First-principles data

crystal; symmetry; system; theory; remark; result; expt.
tetragonal TiV2N; P4/nmm, tetragonal; Zr on the Ti site (Zr(Ti)), substitution level 1/8; HSE06; -; substitution energy 0.40 eV; -
tetragonal RbLiZnO2; I-4m2, tetragonal; (100)-oriented surface, 5.2 Å thick film; r2SCAN+D3(BJ); -; electron affinity 2.19 eV; -
monoclinic BaZrP2; C2/m, monoclinic; -; HSE06; -; density of states within about 0.4 eV of the Fermi level 0.107 states/eV per atom; -
rhombohedral SrPtAl2; R-3m, rhombohedral; (11-20)-oriented surface, 10.8 Å thick film; HSE06; doubtful: it includes the strain energy of another functional's geometry; surface energy 1.14 J/m2; -
monoclinic GaAl4P4As; Cm, monoclinic; -; PET-OMat-S (machine-learned potential); -; lowest optical phonon at the zone centre (negative if imaginary) 87.73 cm⁻¹; -
chalcopyrite silver selenogallate; -; Cd on the Ag site (Cd(Ag)), substitution level 1/8; HSE06; -; "calculated widest gap near the Fermi level 1.182 eV; calculated gap between filled and empty levels 0.000 eV"; undoped AgGaSe2 (chalcopyrite, I-42d): band gap = 1.8 eV (298 K)
monoclinic InSbS3; Cm, monoclinic; -; r2SCAN+D3(BJ); -; volume 23.4 Å³/atom; -
monoclinic MgPb4S2Se3; Cm, monoclinic; Sb on the Pb site (Sb(Pb)) (site 4 of 4), substitution level 1/12; r2SCAN+SOC; doubtful: it includes the strain energy of another functional's geometry; substitution energy 1.27 eV; -